Formula  Symmetry  Case  Method  Remark  Result
Al5P2As3  I-4m2  at 2 GPa  DFT-r2SCAN  -  photon energy at which the absorption coefficient reaches 10 μm⁻¹ 3.695 eV; power reflection coefficient at 589 nm 25.85 %; n at 589 nm 3.068; Im(ñ) at 589 nm 0.001; n at 193 nm 1.538; Im(ñ) at 193 nm 3.019
Al5N3P2  #139  using the Al5N3As2 cell parameters  r2SCAN+D4  -  DOS near E_F (about ±0.2 eV) 0.223 states/eV per atom
intermetallic HfPdPb  #62  using the HfCuPb cell parameters  DFT-r2SCAN  -  DOS near E_F (about ±0.4 eV) 0.522 states/eV per atom
Ga5P2AsSb2  I-4m2  -  DFT-r2SCAN  -  stiffness matrix element C13 47.75 GPa; stiffness matrix element C33 110.6 GPa; stiffness matrix element C44 51.02 GPa; ν_VRH 0.241; empirically predicted hardness H_V 6.450 GPa; longitudinal wave speed c_L in a polycrystal 4.980 km s⁻¹
Mn4CoIr7Al4  P-43m  -  SevenNet-0 (machine-learned potential)  without LO-TO splitting  highest-frequency Γ mode without LO–TO splitting 298 cm⁻¹
InCl3 (indium chloride)  #71  under 2 GPa pressure  HSE06+D3(BJ)  -  calculated band gap 3.8 eV
C9H11NO3  #1  -  DFT (LDA)  doubtful: it includes the strain energy of another functional's geometry  formation energy -0.4 eV per atom
BaPtO3  P63/mmc  -  vdW-DF3-opt2  -  hole conductivity effective mass (directional harmonic mean) 1.960 mₑ